Zn2Sn2Sb3P in C2 | optB88-vdW (remark: doubtful: it includes the strain energy of another functional's geometry) | energy of mixing from ZnSnP2 and ZnSnSb2 in the I-42d structure: 19.15 meV/atom